First-principles data

Crystal, Space group, Theory, Volume [Å³/atom]
SrNbPS2, #123, DFT-r2SCAN, 22.8